Calculated properties

With r²SCAN with spin-orbit coupling, self-consistent, we obtain for tetragonal Fe₂OsAl (space group P4₂/mmc, no. 131) a MCA constant K from self-consistent r2SCAN calculations of -3.26 MJ/m³ and a self-consistent r2SCAN magnetic anisotropy energy per magnetic atom of -0.526 meV.
With r2SCAN meta-GGA, we obtain for monoclinic Ba₃Ni₃As₄ (space group C2/m, no. 12) a volume of 24.7 Å3/atom.